First-principles data

In2GaP2As (Immm, orthorhombic) / HSE06 hybrid DFT / calculated bandgap 0.00 eV
PtNi7 (P-6m2, hexagonal), +1.5% uniaxial strain along [11-20], other dimensions held / HSE06 hybrid DFT (remark: doubtful: the cell isn't fully relaxed) / calculated bandgap 0.00 eV
Np3Te4 (I-43d) / DFT (PBEsol) / calculated bandgap 0.00 eV
Cd6SnS3Se4 (Cm, monoclinic), +2% biaxial strain in the (001) plane, other dimensions held / DFT (PBEsol) / calculated bandgap 0.00 eV